DFT results

[r²SCAN] Sn2CoFe4 (R-3m, rhombohedral), at 3 GPa: density of states within about 0.2 eV of the Fermi energy = 0.441 states/eV per atom, spin polarization near the Fermi level = -33.30 %, max. atomic spin moment ms = 2.818 μ_B
[r2SCAN+rVV10] PtSn2TaS8 (P2/m, monoclinic), +1% biaxial strain in the (001) plane: cell length a = 6.263 Å, b lattice parameter = 3.622 Å, unit-cell parameter c = 11.49 Å, crystallographic density Dx = 5.541 g/cm^3, mean distance to the closest neighbouring atom = 2.502 Å, distance from tin to the closest atom in its first coordination shell = 2.555 Å
[r2SCAN-L] ZnAuNi2 (I4/mmm, tetragonal), -1.5% biaxial strain in the (001) plane: average volume per atom = 13.1 A^3/atom
[MACE-MPA-0 (machine-learned potential)] CdAg4Sc5 (P4/mmm, tetragonal): incompressibility = 70 GPa
[PET-OMat-S+D3(BJ) (machine-learned potential)] Mg6S5Te (C2, monoclinic): incompressibility = 55 GPa
[r2SCAN+D3(BJ)] C2H7N3O2 (P-1, triclinic), +1.2% biaxial strain in the (010) plane: average electron effective mass = 3.24 m0
[vdW-DF-cx] Bi2CaS4 (R-3m, rhombohedral) (remark: doubtful: it includes the strain energy of another functional's geometry): E_f = -0.99 eV atom⁻¹
[optB88-vdW] BiSb5Se6Te3 (P3m1, trigonal): calculated smallest direct gap = 0.577 eV
[r2SCAN+SOC] Fe2CrCSn (P4/mmm, tetragonal): magnetic moment per atom = 0.94 Bohr magnetons per atom
[BLYP] Pd5Sn (Pmmn) (remark: doubtful: it includes the strain energy of another functional's geometry): E_f = -0.19 eV atom⁻¹
[HISS] LiFeBr2I2 (C2): magnetic moment per atom = 0.00 Bohr magnetons per atom
[PBEsol] PtRh3V2 (Cmmm, orthorhombic), +3% shear strain between [010] and [001]: calculated VBM–CBM gap = 0.00 eV